Relaxed structures from a DFT study of Rh(MeCp)(chd) adsorbed on Rh(111) precovered with 7.6 CO per nm²

They can include metastable forms and reference structures, such as a clean host or a free molecule. Learned potentials proposed many of the starting structures, and made any amorphous part.

A slab (C24H15O12Rh101), relaxed in rev-vdW-DF2 with the first 50 atoms held:
152
Lattice="13.4753 0 0 -6.7377 11.67 0 0 0 27.5" pbc="T T F"
Rh 0 1.556 6
Rh 2.695 1.556 6
Rh 5.39 1.556 6
Rh 8.085 1.556 6
Rh 10.78 1.556 6
Rh -1.347 3.89 6
Rh 1.348 3.89 6
Rh 4.043 3.89 6
Rh 6.738 3.89 6
Rh 9.433 3.89 6
Rh -2.695 6.224 6
Rh 0 6.224 6
Rh 2.695 6.224 6
Rh 5.39 6.224 6
Rh 8.085 6.224 6
Rh -4.043 8.558 6
Rh -1.347 8.558 6
Rh 1.348 8.558 6
Rh 4.043 8.558 6
Rh 6.738 8.558 6
Rh -5.39 10.892 6
Rh -2.695 10.892 6
Rh 0 10.892 6
Rh 2.695 10.892 6
Rh 5.39 10.892 6
Rh 1.348 0.778 8.2
Rh 4.043 0.778 8.2
Rh 6.738 0.778 8.2
Rh 9.433 0.778 8.2
Rh 12.128 0.778 8.2
Rh 0 3.112 8.2
Rh 2.695 3.112 8.2
Rh 5.39 3.112 8.2
Rh 8.085 3.112 8.2
Rh 10.78 3.112 8.2
Rh -1.347 5.446 8.2
Rh 1.348 5.446 8.2
Rh 4.043 5.446 8.2
Rh 6.738 5.446 8.2
Rh 9.433 5.446 8.2
Rh -2.695 7.78 8.2
Rh 0 7.78 8.2
Rh 2.695 7.78 8.2
Rh 5.39 7.78 8.2
Rh 8.085 7.78 8.2
Rh -4.043 10.114 8.2
Rh -1.347 10.114 8.2
Rh 1.348 10.114 8.2
Rh 4.043 10.114 8.2
Rh 6.738 10.114 8.2
Rh 2.693 0 10.368
Rh 5.392 0.013 10.366
Rh 10.79 0.007 10.395
Rh -1.349 2.343 10.361
Rh 1.346 2.341 10.352
Rh 4.031 2.32 10.388
Rh 6.733 2.335 10.362
Rh 9.426 2.337 10.36
Rh -0.004 4.676 10.377
Rh 2.687 4.668 10.357
Rh 5.387 4.667 10.351
Rh 8.089 4.667 10.374
Rh 10.77 4.665 10.39
Rh -1.351 7.003 10.368
Rh 1.339 6.999 10.37
Rh 4.041 7.008 10.37
Rh 6.742 7.007 10.373
Rh 9.435 6.99 10.369
Rh -5.389 9.333 10.366
Rh -2.689 9.335 10.362
Rh -0.013 9.339 10.36
Rh 2.693 9.331 10.366
Rh 5.388 9.337 10.372
Rh 1.347 11.666 10.353
Rh 6.717 11.668 10.365
Rh 5.38 6.255 12.488
Rh -1.346 8.567 12.49
Rh -5.377 10.884 12.547
Rh -0.004 1.561 12.555
Rh 5.388 1.57 12.646
Rh 8.09 1.55 12.557
Rh 10.782 1.573 12.649
Rh 1.361 3.898 12.562
Rh 4.045 3.897 12.645
Rh 2.701 6.235 12.605
Rh 8.065 6.236 12.623
Rh 1.326 8.545 12.627
Rh 4.036 8.543 12.603
Rh 6.714 8.544 12.59
Rh 2.655 10.864 12.557
Rh 5.367 10.862 12.627
Rh 2.642 1.563 12.682
Rh -1.337 3.915 12.675
Rh 6.694 3.897 12.653
Rh 9.384 3.881 12.7
Rh -2.688 6.235 12.701
Rh -0.027 6.245 12.733
Rh -4.033 8.561 12.668
Rh -2.693 10.889 12.654
Rh -0.019 10.892 12.696
C 9.364 2.145 14.032
C -1.212 2.273 14.026
C 2.686 4.695 13.995
C -4.035 10.149 14.046
C 5.387 3.137 14.104
C 7.982 4.73 14.052
C -3.726 7.218 14.146
C 1.383 10.573 14.109
C -1.373 11.647 14.102
C -1.341 5.347 14.159
C 0.911 7.332 14.162
C 2.322 1.565 14.496
H 5.279 6.056 14.596
C 6.153 10.349 14.745
C 4.688 10.418 14.75
C 6.545 8.922 14.817
C 4.19 9.038 14.9
H 6.831 11.185 14.915
H 4.1 11.299 15.008
C 5.328 8.169 15.114
H 7.533 8.592 15.144
O 9.295 2.077 15.213
O -1.136 2.157 15.206
O 2.588 4.706 15.179
O 7.984 4.79 15.235
H 3.179 8.799 15.232
O -4.164 10.214 15.226
O 5.333 0.022 15.281
O 5.364 3.136 15.284
O -1.361 5.336 15.337
O -3.843 7.2 15.319
O 1.04 7.359 15.333
O 1.5 10.552 15.284
C 5.277 6.731 15.492
O 2.13 1.56 15.634
H 4.353 6.485 16.033
H 6.162 6.433 16.07
Rh 5.538 9.671 16.766
H 0.203 0.295 17.571
H -4.833 10.198 17.831
C 6.674 11.003 18.021
H 7.969 8.019 18.227
H 11.362 0.014 18.511
H 5.565 7.474 18.535
C 5.911 8.512 18.542
C 5.342 10.862 18.507
C -5.659 10.174 18.556
C 7.379 8.721 18.836
C 4.935 9.516 18.794
H 3.894 9.281 19.025
H -5.275 10.662 19.471
H 7.569 8.44 19.888

A slab (C24H15O12Rh101), relaxed in rev-vdW-DF2 with the first 50 atoms held:
152
Lattice="13.4753 0 0 -6.7377 11.67 0 0 0 27.5" pbc="T T F"
Rh 0 1.556 6
Rh 2.695 1.556 6
Rh 5.39 1.556 6
Rh 8.085 1.556 6
Rh 10.78 1.556 6
Rh -1.347 3.89 6
Rh 1.348 3.89 6
Rh 4.043 3.89 6
Rh 6.738 3.89 6
Rh 9.433 3.89 6
Rh -2.695 6.224 6
Rh 0 6.224 6
Rh 2.695 6.224 6
Rh 5.39 6.224 6
Rh 8.085 6.224 6
Rh -4.043 8.558 6
Rh -1.347 8.558 6
Rh 1.348 8.558 6
Rh 4.043 8.558 6
Rh 6.738 8.558 6
Rh -5.39 10.892 6
Rh -2.695 10.892 6
Rh 0 10.892 6
Rh 2.695 10.892 6
Rh 5.39 10.892 6
Rh 1.348 0.778 8.2
Rh 4.043 0.778 8.2
Rh 6.738 0.778 8.2
Rh 9.433 0.778 8.2
Rh 12.128 0.778 8.2
Rh 0 3.112 8.2
Rh 2.695 3.112 8.2
Rh 5.39 3.112 8.2
Rh 8.085 3.112 8.2
Rh 10.78 3.112 8.2
Rh -1.347 5.446 8.2
Rh 1.348 5.446 8.2
Rh 4.043 5.446 8.2
Rh 6.738 5.446 8.2
Rh 9.433 5.446 8.2
Rh -2.695 7.78 8.2
Rh 0 7.78 8.2
Rh 2.695 7.78 8.2
Rh 5.39 7.78 8.2
Rh 8.085 7.78 8.2
Rh -4.043 10.114 8.2
Rh -1.347 10.114 8.2
Rh 1.348 10.114 8.2
Rh 4.043 10.114 8.2
Rh 6.738 10.114 8.2
Rh 5.389 4.669 10.348
Rh 2.693 0.001 10.368
Rh 5.389 0.012 10.361
Rh 8.083 0.002 10.37
Rh 13.458 -0.001 10.37
Rh -1.35 2.337 10.365
Rh 1.35 2.343 10.354
Rh 4.033 2.32 10.393
Rh 6.742 2.321 10.39
Rh 9.427 2.344 10.354
Rh 0 4.675 10.373
Rh 2.687 4.667 10.36
Rh 8.089 4.669 10.364
Rh 10.774 4.673 10.372
Rh -1.349 7.008 10.362
Rh 1.345 6.993 10.368
Rh 4.033 7.005 10.38
Rh 6.742 7.005 10.377
Rh 9.432 6.994 10.369
Rh -2.689 9.338 10.357
Rh -0.011 9.336 10.355
Rh 2.696 9.335 10.369
Rh 5.39 9.332 10.372
Rh 8.084 9.334 10.365
Rh 4.058 11.668 10.377
Rh 5.383 6.252 12.492
Rh -1.354 8.562 12.482
Rh -5.38 10.888 12.549
Rh -0.008 1.564 12.569
Rh 5.384 1.567 12.643
Rh 10.773 1.57 12.572
Rh 1.358 3.888 12.563
Rh 4.054 3.9 12.641
Rh 6.712 3.9 12.641
Rh 9.407 3.885 12.571
Rh 4.052 8.547 12.599
Rh 6.715 8.547 12.588
Rh -4.031 8.572 12.647
Rh 1.324 8.574 12.644
Rh 2.669 10.885 12.558
Rh 5.374 10.863 12.635
Rh 2.638 1.561 12.687
Rh 8.129 1.562 12.678
Rh -1.355 3.907 12.681
Rh -2.677 6.242 12.687
Rh -0.031 6.242 12.685
Rh 2.681 6.24 12.669
Rh 8.082 6.241 12.668
Rh -2.692 10.888 12.657
Rh -0.02 10.889 12.658
C 12.129 2.264 13.99
C 2.714 4.625 14.017
C 8.053 4.638 14.018
C -4.005 10.127 14.049
C 5.382 3.136 14.094
C -1.357 5.378 14.146
C -3.906 7.133 14.092
C 1.233 7.126 14.086
C 1.299 10.132 14.052
C -1.357 11.643 14.089
C 2.273 1.529 14.492
C 8.468 1.541 14.491
H 5.328 6.036 14.577
C 6.573 8.927 14.819
C 6.153 10.347 14.754
C 4.687 10.385 14.752
C 4.218 8.995 14.902
H 6.814 11.194 14.934
H 4.082 11.253 15.014
C 5.372 8.148 15.111
H 7.566 8.615 15.142
O 12.128 2.1 15.172
O 2.615 4.571 15.198
O 8.139 4.592 15.2
H 3.214 8.733 15.235
O -4.138 10.187 15.229
O 1.42 10.191 15.231
O 5.378 0.007 15.27
O 5.382 3.133 15.275
O -1.353 5.384 15.324
O -3.986 7.146 15.274
O 1.299 7.138 15.269
C 5.347 6.705 15.478
O 2.057 1.501 15.626
O 8.669 1.523 15.626
H 4.44 6.445 16.042
H 6.251 6.41 16.03
Rh 5.545 9.631 16.771
H 0.359 0.141 17.622
H -4.824 9.91 17.864
C 6.753 10.866 18.057
H 7.829 7.786 18.276
H 11.491 0.02 18.53
H 5.386 7.422 18.512
C 5.806 8.433 18.537
C 5.408 10.817 18.524
C -5.649 9.949 18.59
C 4.899 9.502 18.785
C 7.277 8.534 18.868
H 3.841 9.341 18.999
H -5.226 10.403 19.505
H 7.421 8.247 19.925

A slab (C24H15O12Rh101), relaxed in rev-vdW-DF2 with the first 50 atoms held:
152
Lattice="13.4753 0 0 -6.7377 11.67 0 0 0 27.5" pbc="T T F"
Rh 0 1.556 6
Rh 2.695 1.556 6
Rh 5.39 1.556 6
Rh 8.085 1.556 6
Rh 10.78 1.556 6
Rh -1.347 3.89 6
Rh 1.348 3.89 6
Rh 4.043 3.89 6
Rh 6.738 3.89 6
Rh 9.433 3.89 6
Rh -2.695 6.224 6
Rh 0 6.224 6
Rh 2.695 6.224 6
Rh 5.39 6.224 6
Rh 8.085 6.224 6
Rh -4.043 8.558 6
Rh -1.347 8.558 6
Rh 1.348 8.558 6
Rh 4.043 8.558 6
Rh 6.738 8.558 6
Rh -5.39 10.892 6
Rh -2.695 10.892 6
Rh 0 10.892 6
Rh 2.695 10.892 6
Rh 5.39 10.892 6
Rh 1.348 0.778 8.2
Rh 4.043 0.778 8.2
Rh 6.738 0.778 8.2
Rh 9.433 0.778 8.2
Rh 12.128 0.778 8.2
Rh 0 3.112 8.2
Rh 2.695 3.112 8.2
Rh 5.39 3.112 8.2
Rh 8.085 3.112 8.2
Rh 10.78 3.112 8.2
Rh -1.347 5.446 8.2
Rh 1.348 5.446 8.2
Rh 4.043 5.446 8.2
Rh 6.738 5.446 8.2
Rh 9.433 5.446 8.2
Rh -2.695 7.78 8.2
Rh 0 7.78 8.2
Rh 2.695 7.78 8.2
Rh 5.39 7.78 8.2
Rh 8.085 7.78 8.2
Rh -4.043 10.114 8.2
Rh -1.347 10.114 8.2
Rh 1.348 10.114 8.2
Rh 4.043 10.114 8.2
Rh 6.738 10.114 8.2
Rh 5.386 4.667 10.348
Rh 1.342 7.003 10.348
Rh 0 -0.001 10.363
Rh 2.699 0.005 10.363
Rh 10.777 0.009 10.369
Rh 1.341 2.333 10.361
Rh 4.038 2.336 10.364
Rh 6.739 2.337 10.362
Rh 9.422 2.335 10.358
Rh 12.115 2.329 10.39
Rh -0.01 4.66 10.365
Rh 2.693 4.667 10.36
Rh 8.084 4.667 10.374
Rh 10.772 4.674 10.361
Rh -4.043 7.021 10.399
Rh -1.348 7.005 10.367
Rh 4.041 6.997 10.352
Rh 6.736 7.004 10.356
Rh -2.698 9.332 10.365
Rh -0.004 9.332 10.37
Rh 2.696 9.339 10.36
Rh 5.392 9.342 10.352
Rh 8.084 9.335 10.362
Rh -1.347 11.665 10.38
Rh 1.328 11.661 10.378
Rh 2.721 1.551 12.579
Rh 8.084 1.552 12.569
Rh -1.334 3.869 12.589
Rh 1.332 3.887 12.645
Rh 4.038 3.927 12.598
Rh 6.7 3.875 12.598
Rh 9.45 3.916 12.585
Rh 2.675 6.233 12.571
Rh 5.389 6.219 12.585
Rh -0.006 6.254 12.589
Rh 1.362 8.543 12.584
Rh -1.354 8.571 12.586
Rh 4.06 8.551 12.584
Rh 6.718 8.562 12.57
Rh -5.408 10.895 12.595
Rh -2.698 10.906 12.6
Rh 2.701 10.903 12.591
Rh 5.39 10.895 12.576
Rh 0.009 1.566 12.658
Rh 5.376 1.564 12.66
Rh 10.732 1.559 12.682
Rh -2.702 6.217 12.665
Rh 8.086 6.213 12.663
Rh -4.048 8.62 12.675
Rh 0.003 10.86 12.694
C 2.756 9.302 13.95
C 3.979 0.824 14.035
C 6.776 2.347 13.99
C 2.692 4.705 13.979
C -1.3 6.99 14.007
C 6.69 7.025 13.974
C 6.751 11.622 14.006
C 0.008 3.14 14.069
C 9.417 5.398 14.072
C 10.439 1.55 14.507
C -4.064 8.922 14.499
C -0.101 10.704 14.528
O 2.754 9.321 15.143
O 3.9 0.779 15.219
O 6.919 2.315 15.172
O -0.09 3.192 15.247
O 2.737 4.779 15.168
O -1.229 7.074 15.189
O 6.613 7.121 15.162
O 6.718 11.529 15.189
O 9.406 5.303 15.253
O 10.283 1.543 15.649
H 5.455 4.816 15.589
O -4.079 9.07 15.642
O -0.162 10.625 15.676
H 3.219 7.128 16.374
H 3.872 3.178 16.619
C 5.635 4.408 16.585
H 5.571 8.576 16.808
H 7.278 5.785 17.061
C 4.766 3.463 17.176
C 6.662 4.962 17.422
C 3.356 6.953 17.438
H 5.669 1.616 17.659
C 5.242 8.707 17.847
H 1.817 5.382 17.878
H 4.715 9.675 17.901
C 5.262 2.486 18.209
Rh 4.718 5.388 18.24
C 2.618 6.025 18.235
C 4.323 7.614 18.27
H 6.128 8.767 18.495
H 4.41 2.102 18.791
C 6.681 4.524 18.767
H 7.268 2.506 19.093
C 6.336 3.1 19.139
H 7.327 5.065 19.463
C 3.102 6.12 19.582
C 4.184 7.059 19.59
H 6.007 3.065 20.188
H 2.74 5.55 20.434
H 4.77 7.351 20.458
